Computed values

Mn1 Na2 O6 Tl2 (space group C2/m) | DFT (r2SCAN) | net magnetic moment: 0.00 μB per atom